r2SCAN on HSE06 geometries gives the (H(i) + Ti(Hf)) complex in HfO2 (Pca21) (charge -2, spin 1/2, about C1 symmetry, nucleus: Ti with 7 O at 2.08 to 2.47 Å, part of the defect and with the most spin) (remark: the electron may be partly the host's own) a net spin on the atom (in its Voronoi cell) of 0.909 electrons.